First-principles data

When the (1 0 0) face of D03 LaMg3 is calculated with PBE, the γ_surf is 0.84 J m-2. When the (11-22) face of trigonal KAlPH (P3m1, trigonal) is calculated with r²SCAN+rVV10, the γ_surf is 0.72 J m-2. When the (20-21) surface of AcNiAl (P-62m) (no spin) is calculated with r2SCAN, the γ_surf is 1.00 J m-2. When the (10-13) face of hexagonal AcCuSi (P63/mmc, hexagonal) is calculated with r2SCAN, the γ_surf is 1.18 J m-2. When the (331) surface of Ra2Ir (Fm-3m) is calculated with r²SCAN+rVV10, the γ_surf is 0.52 J m-2. We ran PBE on the (1 1 0) face of tetragonal Rb4LiSiO4 (I-4, tetragonal) and found that its γ_surf is 0.05 J m-2. We ran r²SCAN+rVV10 on the (0 0 1) face of orthorhombic Rh4Hg2B3 (Amm2, orthorhombic) and found that its γ_surf is 0.88 J m-2. We ran r²SCAN+rVV10 on the (1 2 1) face of orthorhombic BaPd2 (Imma, orthorhombic) and found that its γ_surf is 0.81 J m-2.